First-principles data

| Compound | Space group | System | Theory | Electron work function [eV] |
|---|---|---|---|---|
| orthorhombic Co2Pd6Ni(100) surface | Fmmm, no. 69 | 3.8 Å slab | r2SCAN meta-GGA | 4.84 |